compound, symmetry, method, min. optical phonon freq. at Γ (imag. as negative) [cm^-1]
NaLiBa₂Sb₂, P6̄2m, PET-OMat-S (machine-learned potential), 51.95